With r2SCAN+rVV10, we obtain for C4H16B2N2 (P-1) a centroid of the C-projected phonon DOS of 752 cm⁻¹, a centroid of the H-projected phonon DOS of 1599 cm⁻¹, a centroid of the B-projected phonon DOS of 724 cm⁻¹ and a centroid of the N-projected phonon DOS of 792 cm⁻¹. With DFT (r2SCAN), we obtain for Sr₄Al₆O₁₂Se (I4̄3m, No. 217) a largest linear electro-optic coefficient of 1.23 pm/V, a maximum electro-optic figure of merit n³r of 5.62 pm/V, a max. EO figure of merit n³r/ε_r (ε_r parallel to the field) of 0.62 pm/V and a refractive index n of 1.66.